DFT results

r2SCAN meta-GGA predicts that vanadium incorporated on the Zr sublattice in tetragonal ZrO2 has a nearest-neighbor V-O distance (charge state -2) of 2.08 Å and an off-center displacement of V (charge state -2) of 0.30 Å.